bare NiSi(010), in the setting Pnma, whose b is the shortest axis, I atom (in I2Ti; bonded to Ti, and to Ni of the surface; one of 2 alike) of reacted TiI4 (split into I2Ti (on Ni and Si), I (on Si) and I (on Ni)), coverage 0.89 per nm²; r²SCAN+rVV10 (remark: the thin slab distorts; the surface is metastable, as it has a lower form; other products may be lower); d(I–Ti): 2.78 Å; adsorbate–substrate bond distance d(I–Ni): 2.75 Å; Δz above the uppermost heavy atom of the adsorbate-free surface: 2.5 Å
HfO2 (amorphous, 6.7 surface OH per nm²), I atom (bonded to Ti; accepting 2 H bonds from O; one of 3 alike) of intact adsorbed TiI4, θ = 0.84 nm⁻²; r²SCAN+rVV10 (remark: one small patch, and a learned potential made the glass); d(I–Ti): 2.75 Å; shortest d(H···A) of the accepted O–H···A hydrogen bonds: 2.65 Å; Δz above the uppermost heavy atom of the adsorbate-free surface: 0.9 Å